Computed values

r2SCAN+rVV10//rev-vdW-DF2 gives layer of Zn adatoms on the (0001) surface of Ru (surface cell area 1.02 nm²) (remark: not checked against measurements) an integral adsorption energy per adsorbate at 1.0 nm⁻² (negative if bound) of -2.07 eV and an integral adsorption energy per adsorbate at 15.7 nm⁻² (negative if bound) of -2.53 eV.